First-principles data

compound; space group; case; theory; remark; result
MgBeSn₂As₄; I-4; lithium dopant on a magnesium site (Li_Mg); DFT-HSE06; further charges may be stable; "transition level above valence band (0/-1) 0.04 eV; transition level below conduction band (0/-1) 1.23 eV"
Zr3N4; Pnma; V on Zr's site, site 4c at 0.07 0.25 0.12; r2SCAN with HSE06 band edges; -; transition level below conduction band (0/-1) 0.27 eV
Ni₃AuN; Cmmm; -; DFT-r2SCAN; -; "field gradient Vzz (Au) 0.84 ×10²¹ V/m²; field gradient's asymmetry (Au) 0.22; quadrupole coupling size (Au) 11.1 MHz; highest NQR line (Au) 5.59 MHz"
Na₂Ti₂Sb₂O; I4/mmm; -; DFT-r2SCAN; -; field gradient's asymmetry (O) 0.48
Sn2O(CN2); Pccn; F on O's site, in equilibrium with the phases into which the crystal would decompose; r2SCAN with HSE06 band edges; -; formation energy with Fermi level in mid gap 0.56 eV
WMnIr6; P4/mmm; -; r2SCAN with spin–orbit coupling; -; "magnetic anisotropy constant -0.41 MJ/m³; magnetic anisotropy energy -0.29 meV per magnetic atom"
AuAsO₄; C2/c; tungsten dopant on an arsenic site (W_As), in equilibrium with the phases into which the crystal would decompose; r2SCAN with HSE06 band edges; -; "formation energy with Fermi level at valence band top (charge +1) -0.23 eV; formation energy with Fermi level at valence band top (charge 0) 2.13 eV; formation energy with Fermi level at valence band top (charge -1) 5.32 eV"
Zr6CrRu5; Immm; -; r2SCAN with spin–orbit coupling; -; "magnetic anisotropy constant 0.13 MJ/m³; magnetic anisotropy energy 0.16 meV per magnetic atom"
Ag₂TiV₂Se₆; C2/m; -; r2SCAN with spin–orbit coupling; -; "orbital moments (spins along [1 0 −0.69], Ti) -0.003 μB; orbital moments (spins along [1 0 −0.69], V) -0.031 μB"
Au2ZrGe; P4/mmm; 197Au Mössbauer spectrum; DFT-r2SCAN; -; "quadrupole splitting (Au) -1.06 mm/s; field gradient Vzz (Au) -9.94 ×10²¹ V/m²; field gradient's asymmetry (Au) 0.16"
potassium pyrovanadate (K₄V₂O₇); C2/m; -; GW (G₀W₀@r2SCAN); -; calculated least direct gap 6.16 eV
Ba₂ScO₄; I4/mmm; -; DFT-r2SCAN; -; "spin wave stiffness 771 meV Å²; exchange stiffness 2.7 pJ/m"
Fe5Pt6Al; Cmmm; -; r2SCAN with spin–orbit coupling; -; "magnetic anisotropy constant 2.59 MJ/m³; magnetic anisotropy energy 0.54 meV per magnetic atom; magnetic anisotropy field 5.3 T; magnetic hardness parameter 1.47; bound on the energy product 302 kJ/m³"
La2GaN3; C2/c; O on N's site, site 8f at 0.17 0.32 0.37, in equilibrium with the phases into which the crystal would decompose; r2SCAN with HSE06 band edges; -; formation energy with Fermi level in mid gap 0.24 eV
manganese mononitride (MnN); P6₃/mmc; -; DFT-r2SCAN; -; nearest neighbours (Mn–N) 2.01 Å
La₃MgIn; C2/m; -; DFT-r2SCAN; -; "field gradient Vzz (Mg) -0.35 ×10²¹ V/m²; field gradient's asymmetry (Mg) 0.70; quadrupole coupling size (Mg) 1.70 MHz; highest NQR line (Mg) 0.472 MHz; field gradient Vzz (In) 12.6 ×10²¹ V/m²; field gradient's asymmetry (In) 0.48"
Rb₃TlO₃; P2₁/c; valence-band holes; r2SCAN with spin–orbit coupling; The holes are so heavy that they may hop rather than move in bands, which the calculation assumes; "highest power factor over relaxation time (300 K) 1.9 ×10¹⁰ W/(m K² s); highest power factor over relaxation time (600 K) 2.0 ×10¹⁰ W/(m K² s); highest power factor over relaxation time (900 K) 2.0 ×10¹⁰ W/(m K² s)"
BaSm2ZnO5; Pnma; -; r2SCAN0; -; energy of formation -3.13 eV/atom
LaCo2Ga2B; P4/mmm; -; r2SCAN with spin–orbit coupling; -; "orbital moments (spins along c, La) -0.004 μB; orbital moments (spins along c, B) -0.005 μB; orbital moments (spins along a, La) 0.005 μB"
Nb₂CoZn₃; P6₃/mmc; -; r2SCAN with spin–orbit coupling; -; "magnetic anisotropy constant -0.16 MJ/m³; magnetic anisotropy energy -0.084 meV per magnetic atom"
strontium niobium oxynitride (SrNbO₂N); Ima2; -; r2SCAN shifted to the HSE06 gap; -; onset of direct absorption at 10 per μm 2.65 eV
V₄MnIr₅; P4/mmm; -; DFT-r2SCAN; -; "nearest neighbours (V–Ir) 2.59 Å; nearest neighbours (Mn–Ir) 2.71 Å"
Sr₂MgSbAs; Cmc2₁; -; HSE06 with spin–orbit coupling; -; undoped carriers of each sign (600 K) 8.8e+13 per cm³
PdPt₂F₉; C2; -; DFT-r2SCAN; -; net moment 0.08 μB/atom
CsOs(PO4)2; P-3; -; DFT-r2SCAN; -; "field gradient Vzz (Os) -2.95 ×10²¹ V/m²; field gradient's asymmetry (Os) 0.45"
CrPd₆Au₅; Immm; -; DFT-r2SCAN; -; quadrupole coupling size (Cr) 1.20 MHz
CrNbF6; P-1; -; r2SCAN+U shifted to the HSE06 gap; -; onset of direct absorption at 10 per μm 2.91 eV
Sr₆Mg₂₃; Fm-3m; -; DFT-r2SCAN; -; net moment 0.02 μB/atom
junction between In₀.₂₅Al₀.₄₃₇₅Ga₀.₃₁₂₅N and In₀.₁₈₇₅Al₀.₁₈₇₅Ga₀.₆₂₅N grown on GaN(0001); -; -; HSE06 with spin–orbit coupling; this method failed a lab check: barrier for holes; hole barrier from the first layer into the second -0.139 eV
Mn₂Pd₅Pt; Pbam; -; DFT-r2SCAN; -; "field gradient Vzz (Pt) -3.55 ×10²¹ V/m²; field gradient's asymmetry (Pt) 0.14"
Mg8Au2Ge; Immm; -; DFT-r2SCAN; -; "field gradient Vzz (Au) 5.86 ×10²¹ V/m²; field gradient's asymmetry (Au) 0.50; quadrupole coupling size (Au) 77.6 MHz; highest NQR line (Au) 40.3 MHz"
NbIrB₃; Cmcm; recoil-free γ-ray resonance absorption by iridium-193; DFT-r2SCAN; -; "quadrupole splitting (Ir) -1.79 mm/s; field gradient Vzz (Ir) -11.1 ×10²¹ V/m²; field gradient's asymmetry (Ir) 0.51"